Simulation summary

At the ωB97M-V/SMD//B3LYP-D4 level, HF-mediated Si–Ge bond scission in the SiGe model cluster SiH2(GeH3)-GeH3 in water (1 M etchant, 6 more waters treated explicitly, associative channel) (remark: this method missed its lab check; no saddle was found, so a constrained structure stands in for it) shows an electronic energy of the second transition state relative to the separated reactants (Si-Ge breaks) of 33.1 kJ/mol.